Calculated properties

[r²SCAN] Sr2Ag4AuGa3 in P-4m2: bare plasma frequency ω_pl = 5.15 eV, r.m.s. Fermi speed = 7.09 ×10⁵ m/s, electrical resistivity times electron MFP = 13.9 ×10⁻¹⁶ Ω m², ω_p,min = 4.02 eV, maximum Drude plasma frequency = 5.63 eV, ρ_0λ along the best axis = 11.3 ×10⁻¹⁶ Ω m²
[r²SCAN] Y4Pd2Zn in R-3m: (ρλ)_max (worst transport axis) = 19.6 ×10⁻¹⁶ Ω m²
[r²SCAN+rVV10] Ti3AsTe3 in P63/m: shear modulus = 36.1 GPa, Young's modulus = 88.0 GPa, Poisson ratio = 0.22, density ρ = 5.73 g/cm^3, bulk modulus = 52.2 GPa, universal elastic anisotropy index = 0.44
[r²SCAN] CsCl-type PrCd: interband ε_2 at 0.5 eV = 27, interband ε_2 at 0.75 eV = 27, interband ε_2 at 1 eV = 29, interband ε_2 at 1.25 eV = 30, interband ε_2 at 1.5 eV = 20, interband ε_2 at 2 eV = 17